[r²SCAN] MnCo2Ga in Fm-3m, on the lattice of MnCo2Sb (remark: doubtful): G_VRH = 51.36 GPa, Young's modulus E in the Hill approximation = 115.3 GPa, elastic tensor component C11 = 81.48 GPa, elastic tensor component C12 = 35.70 GPa, elastic tensor component C44 = 87.44 GPa, Poisson's ratio (Voigt–Reuss–Hill average) = 0.123
[GGA-PBEsol] MgCdZn2Te4 in Pm: softest optical mode frequency at q = 0 (negative if unstable) = 23.38 cm-1